{"compound": "inverse perovskite BaLiF3", "method": "BLYP", "formation energy [eV per atom]": -3.62}
{"compound": "orthorhombic CrB", "method": "PET-OMATPES (a learned potential that was trained on r²SCAN), at its own relaxed structure and not DFT's", "formation energy [eV per atom]": -0.54, "expt.": "formation enthalpy = -78.9 kJ/mol (orthorhombic, 298 K)"}
{"compound": "HgCl", "space_group": "I4/mmm", "method": "BLYP", "formation energy [eV per atom]": -0.46, "expt.": "formation enthalpy = -265.4 kJ/mol for Hg2Cl2 (298 K)"}
{"compound": "EuLi2GeS4", "space_group": "No. 121", "method": "B3LYP", "formation energy [eV per atom]": -1.43}